Calculations on a free-standing (010) film of 6 cation layers cut from antipolar orthorhombic (Pbca) ZrO2 (indexed on a 10.1 × 5.3 × 5.1 Å cell, with 2 × (O replaced by NH) on each face per 51 Å² cell) with PBEsol on r2SCAN+rVV10 geometries (remark: not checked against measurements) yield a surface energy σ (mean of both faces, relative to the crystal and free NH3 and H2O at 0 K) of 2.19 J m-2, a relative energy ΔE with the bulk m-phase (P21/c) and isolated NH3 and H2O at 0 K as reference states of 625.0 meV per cation, a parent bulk phase energy with the monoclinic (P21/c) bulk set to zero of 41.0 meV per cation and a total-energy change per substitution of NH for O on the bare film, with uptake of NH3 and release of H2O (negative when energetically favoured) of 0.987 eV. With r2SCAN on r2SCAN+rVV10 geometries, we obtain for a free-standing (001) slab of antipolar orthorhombic (Pbca) HfO2 with 6 cation layers (indexed using lattice parameters 10.0, 5.2 and 5.0 Å, applied biaxial strain of +3%, nothing adsorbed) (remark: not checked against measurements) a surface energy σ (mean of both faces, relative to the equally strained crystal) of 1.82 J m-2, an E_rel (ref. bulk m-phase, P21/c, at zero strain) of 646.1 meV per cation, a total energy of the uncleaved crystal at matching strain relative to that of undeformed monoclinic bulk (space group P21/c) of 123.6 meV per cation and an absolute vacuum-level difference between the two surfaces of 0.00 eV. With HSE06 on r2SCAN+rVV10 geometries, we obtain for a freestanding (110)-oriented tetragonal Hf0.5Zr0.5O2 (P42/nmc) thin film with a thickness of 8 cation layers (indexed using lattice parameters 3.6, 3.6 and 5.2 Å, alternating planes of hafnium and zirconium, uptake of 2 H2O per 26 Å² cell on each face) (remark: the same calculation in r2SCAN+rVV10 missed its lab check; it may have no barrier to the lower form; only metastable) a surface energy σ (mean of both faces, relative to the crystal and free H2O at 0 K) of -0.13 J m-2 and a ΔE_ads per H2O vs. the bare slab (exothermic if negative) of -1.438 eV.